DFT results

crystal  symmetry  functional  me* [mₑ]
orthorhombic O4Zn2Zr  #74  r2SCAN meta-GGA  0.36
monoclinic ordered Na1.75Li0.25S  #6  r²SCAN+D3(BJ)-ATM  0.30